crystal  space group  measured  functional  formation energy from the elements [eV atom⁻¹]
Ru2GeSi  P2_1  -  r²SCAN  -0.45
Ca4Rb3Cs5Cl16  P4mm  -  r2SCAN+rVV10  -2.56
Mg2Ti2C  P-3m1  -  r²SCAN  -0.45
ZnYbSi  P6_3/mmc  -  HSE06  -0.46
Mn2Li2O3  I4/mmm  -  r²SCAN  -1.85
natisite-type TiLi2GeO5  -  -  r2SCAN+rVV10  -2.57
RbErS2O8  R32  -  r²SCAN  -2.25
C15b Ni4MgLa  -  -  r²SCAN  -0.24
ThK2Cl6  I4/mmm  -  r²SCAN  -2.43
CrPbO4  I4_1/amd  CrPbO4 (P21/c): formation enthalpy -930.9 kJ/mol (298.15 K)  GGA-PBE  -1.70
NaLaC2O6  Pmc2_1  -  r²SCAN  -2.32
BeLiP  P6_3mc  -  r²SCAN  -0.62
ZnCa2Si3  Fmmm  -  r²SCAN  -0.50
Pd3Mo2Cl12  P2/m  -  r2SCAN+U+rVV10  -0.88
TaBaLiSe4  P2/m  -  r2SCANh  -1.35
AlLiNa4Se4  I-4  -  r²SCAN  -1.16
Cr3FeMn2O8  R-3m  -  r2SCAN+U  -2.21
Ce2Ta5O9  P4/mmm  -  GGA-PBE  -2.41
Ba4Sr8Au3  P-3m1  -  r²SCAN  -0.33
ScAu3Cl6  R-3c  -  r2SCAN+rVV10  -1.14
GaMnLi4As3  Pmmn  -  r2SCAN+rVV10  -0.70
HfCs2F6  P-62m  -  HSEsol  -3.49
Cr3O4(OH)F  Cm  -  r²SCAN  -2.23
Ti3Fe3Si2B  P-62m  -  GGA-PBE  -0.71